First-principles data

| Formula | System | Theory | Remark | Segregation energy from a substitutional site in bulk Mo (negative if bound) (most stable site) [eV] |
|---|---|---|---|---|
| Nb at the Σ7 (321)[-111] symmetric tilt grain boundary in bcc Mo | one solute atom per 0.93 nm² | RPBE | the same calculation in r2SCAN missed its lab check | -0.24 |
| Ni at the coincidence interface of Mo(110) with Ti-terminated TiN(111) | one solute atom per 0.98 nm², matched at 14:13 surface cells, rotated by 0.8°, TiN strained by 0.2% and -2.7% | RPBE | not checked against measurements; an idealized interface, with no sites tried inside the TiN | -0.42 |